1. Fe4CoNi15 [P4/mmm], -2% uniaxial strain along [110]: MEAM (force field) total energy per atom referenced to zero strain 3.810 meV/atom, uniaxial stress σ (positive in tension) -5.645 GPa
2. LiAlHf2O6 [Pmm2, #25], at the lattice parameters of LiAlTi2O6: PBEsol electron effective mass 0.50 m_0
3. Mo4Ag [I4/m]: PBEsol C33 348.4 GPa, C44 83.95 GPa, VRH Poisson's ratio 0.367, longitudinal acoustic velocity (polycrystalline average) 5.590 km s⁻¹, transverse acoustic velocity v_T in polycrystalline form 2.559 km s⁻¹, elastic-constant Debye temperature T_D 343.4 K
4. AgCd2GaSe4 [Pm, #6]: PET-MAD-S 1.6 (machine-learned potential) enthalpy of formation -0.6 eV/atom
5. Zr3Mn2Pd [P4/mmm, #123]: PBEsol calculated energy gap 0.0 eV
6. quaternary Heusler MnFeCoGa [F-43m, #216], +1.5% biaxial strain in (001), no Poisson relaxation: r2SCAN density of electronic states g(E) within roughly 0.2 eV on either side of the Fermi level 0.680 states/eV per atom, average Fermi velocity 3.386 10⁵ m/s, spin polarization P close to the Fermi level -42.47 %, largest single-site spin moment (m_max) 3.314 μ_B, total energy per atom referenced to zero strain -10.97 meV/atom
7. ordered WS0.75Se1.25 [Pm, #6]: GFN1-xTB (tight binding) (remark: doubtful: it relaxed to a cell whose proportions differ from the given one's by over 8%) mean atomic volume 18 Å^3/atom
8. NpSb2 [P4/nmm]: PET-OMat-S (machine-learned potential) (remark: not the ground state) lowest optical-branch frequency at the BZ center (negative for an imaginary mode) 50.20 cm⁻¹
9. In2B3NSb4 [R3m]: WC density of electronic states g(E) within roughly 0.2 eV on either side of the Fermi level 0.275 states/eV per atom
10. EuNi4Sb2 [I4/mcm, #140]: MACE-MPA-0 (machine-learned potential) (remark: without LO-TO splitting) maximum zone-center phonon frequency (no LO-TO splitting) 227 cm⁻¹
11. Ba2Pt2Pd2Sb3 [I-4m2, #119]: HSE06 calculated energy gap 0.0 eV
12. MgZnGeO4 [Cm]: AM05 electron effective mass 0.28 m_0
13. V2NbIr3 [P4/mmm, #123]: SevenNet-0 (machine-learned potential) enthalpy of formation -0.5 eV/atom
14. Be2Hf [P6/mmm, #191], uniaxially strained by +0.75% along [11-20]: r2SCAN unit-cell edge length a 3.785 Å, lattice parameter c 3.155 Å, density 8.305 g cm⁻³, average distance from each atom to its closest neighbor 2.351 Å, shortest bond length from Be to its first coordination sphere 2.181 Å, longest Be bond length in the first coordination shell 2.194 Å [lab value: unstrained Be2Hf (AlB2 type, P6/mmm): a = 3.788, c = 3.168 Å; unstrained Be2Hf (P6/mmm): density = 8.322 g/cm³ (X-ray density)]
15. Co3AgCu4 [Pmm2]: r2SCAN net magnetization 0.7 μB/atom
16. ordered CaS0.25Se0.75 [R-3m, #166]: MS-PBEl enthalpy of formation -2.1 eV/atom